According to r2SCAN+D3(BJ), a freestanding sheet of ordered Sb₂S₁.₅Se₁.₅ (space group P2/m) (1L) has a reciprocal of the direction-averaged inverse hole effective mass of 0.455 m_e.
At the r²SCAN level, ordered K₀.₅Na₀.₅TaO₃ (space group R3) (remark: doubtful) shows a reciprocal of the direction-averaged inverse hole effective mass of 3.568 m_e.